Compound & Space group & Case & Theory & Remark & Binding energy E$_b$ (positive values indicate an attractive interaction) [eV] \\
\hline
cubic Mo & Im$\bar{3}$m & pair of substitutional manganese (replacing molybdenum) and interstitial carbon atoms, cell with 108 lattice sites, defect–defect distance 2.13 Å, 4 bridging host atoms, C 5-fold coordinated to Mo & RPBE on rescaled r2SCAN geometries & not checked against measurements; the functionals find different magnetic states; the interaction reaches far, so further shells and periodic images may matter & 0.057 \\
hexagonal Ru & P6$_3$/mmc & C_i-O_i defect pair, 96-site supercell, C–O distance 2.19 Å, 3 shared host neighbors, C coordinated by 6 Ru and O by 4 Ru & RPBE on rescaled r2SCAN geometries & not checked against measurements; may not be converged with the cell's size & -1.424 \\